Within GGA-PBE, CsBa2Br5 (I4/mcm) is found to have an effective mass of electrons of 0.82 mₑ.
ZnCdSSe (Pmm2) was studied in GGA-PBEsol, where its effective mass of electrons equals 0.10 mₑ.